Q: What does HSEsol+SOC give for a substitutional Rh impurity at the Cu site in orthorhombic Cu2CaO3 (No. 59) (25% Rh doping)?
A: The mean density of states in a window of roughly ±0.4 eV centred on E_F is 0.249 states/eV per atom.

Task: estimate the LDA result for tetragonal CuZrSi2 (No. 129).
Answer: mean density of states in a window of roughly ±0.2 eV centred on E_F 0.431 states/eV per atom